Within RPBE at r²SCAN's lattice, the complex formed by beryllium incorporated on the gallium sublattice and boron incorporated on the gallium sublattice in wurtzite gallium(III) nitride (Cs geometry, charge q = 0) is found to have an interatomic distance d_B–N from the defect B, averaged over 3 adjacent N atoms of 1.625 Å and an interatomic distance d_Be–N from the defect Be, averaged over 3 adjacent N atoms of 1.700 Å.